Formula & Symmetry & Case & Theory & Calculated smallest direct gap [eV] & experimental value \\
\hline
edgarbaileyite (Hg6Si2O7) & - & uniaxial strain ε = +1.6% along [100] & HSE06@PBE & 2.419 & - \\
trigonal SiC & P3m1, no. 156 & - & GW (G0W0 from PBE) & 3.814 & SiC (3C, F-43m): smallest direct gap 6.0 eV (298 K) \\